First-principles data

[LAK on r2SCAN geometries] In-Zn-O in the amorphous phase (In:Zn at. ratio 1:3), O atom (bonded to 4 Zn; 2.71 Å from the defect) at an O vacancy (charge 0; the missing O was bonded to 2 In and 2 Zn; nearest metals Zn at 1.5 Å, In at 1.9 Å, In at 2.4 Å, Zn at 2.6 Å and Zn at 3.0 Å) (remark: such values missed their lab check; a learned potential made the glass; it may ionize in a larger cell; includes a lasting rearrangement of the glass): ¹⁷O quadrupolar coupling constant C_Q = -2.69 MHz
[r²SCAN] non-crystalline Ga₂O₃, O atom (bonded to 3 Ga; 2.37 Å from the defect) at an O vacancy (charge +2; the missing O was bonded to 3 Ga; nearest metals Ga at 2.4 Å, Ga at 2.4 Å, Ga at 3.0 Å, Ga at 3.2 Å and Ga at 3.5 Å) (remark: such values missed their lab check; a learned potential made the glass; includes a lasting rearrangement of the glass): ¹⁷O quadrupolar coupling constant C_Q = 5.45 MHz, η (EFG) = 0.85
[r²SCAN] non-crystalline InGaZnO₄, O atom (bonded to 1 In and 3 Zn; 2.65 Å from the defect) at interstitial H (charge -1; as a hydroxyl; nearest metals Zn at 2.4 Å, Ga at 2.4 Å, Zn at 2.5 Å, In at 2.7 Å and In at 2.8 Å) (remark: such values missed their lab check; a learned potential made the glass; metals trap two of the electrons, and in HSE06 such forms are almost never as stable as charge +1): ¹⁷O quadrupolar coupling constant C_Q = 2.01 MHz, η (EFG) = 0.71
[HSE06 on r2SCAN geometries] In-Zn-O in the amorphous phase (In:Zn at. ratio 1:2), O atom (bonded to 2 In and 2 Zn; 3.66 Å from the defect) at interstitial H (charge +1; as a hydroxyl; nearest metals Zn at 2.5 Å, Zn at 2.5 Å, In at 2.7 Å, In at 2.9 Å and Zn at 3.1 Å) (remark: such values missed their lab check; a learned potential made the glass; includes a lasting rearrangement of the glass; the sign means little, as η is near 1): ¹⁷O quadrupolar coupling constant C_Q = 1.94 MHz
[LAK on r2SCAN geometries] amorphous In-Ga-Zn oxide (In:Ga:Zn = 1:1:4), O atom (bonded to 2 In and 1 Zn; 3.00 Å from the defect) at an O vacancy (charge +2; the missing O was bonded to 1 In and 3 Zn; nearest metals In at 2.0 Å, Zn at 2.4 Å, Zn at 2.4 Å, Zn at 2.5 Å and Zn at 3.1 Å) (remark: such values missed their lab check; a learned potential made the glass): ¹⁷O quadrupolar coupling constant C_Q = 5.61 MHz
[r²SCAN] amorphous phase of In-Ga-Zn-O with 4:2:3 cation stoichiometry, O atom (bonded to 2 In and 1 Zn; 3.88 Å from the defect) at interstitial H (charge +1; as a hydroxyl; nearest metals Zn at 2.3 Å, Zn at 2.4 Å, In at 2.7 Å, In at 2.8 Å and Ga at 2.9 Å) (remark: such values missed their lab check; a learned potential made the glass; the structure isn't a minimum in HSE06; includes a lasting rearrangement of the glass): ¹⁷O quadrupolar coupling constant C_Q = 5.87 MHz, η (EFG) = 0.41
[r²SCAN] amorphous phase of In-Ga-Zn-O with 1:4:1 cation stoichiometry, O atom (bonded to 1 In and 2 Ga; 2.53 Å from the defect) at interstitial H (charge +1; as a hydroxyl; nearest metals Ga at 2.5 Å, Ga at 2.5 Å, Ga at 2.7 Å, Ga at 2.7 Å and Ga at 2.8 Å) (remark: such values missed their lab check; a learned potential made the glass): ¹⁷O quadrupolar coupling constant C_Q = 5.60 MHz, η (EFG) = 0.31
[LAK on r2SCAN geometries] amorphous Ga-Zn oxide (Ga:Zn = 5:1), O atom (bonded to 3 Ga; 2.19 Å from the defect) at interstitial H (charge -1; as a hydroxyl; nearest metals Ga at 2.3 Å, Zn at 2.8 Å, Ga at 3.0 Å, Ga at 3.1 Å and Ga at 3.1 Å) (remark: such values missed their lab check; a learned potential made the glass; metals trap two of the electrons, and in HSE06 such forms are almost never as stable as charge +1): ¹⁷O quadrupolar coupling constant C_Q = 3.69 MHz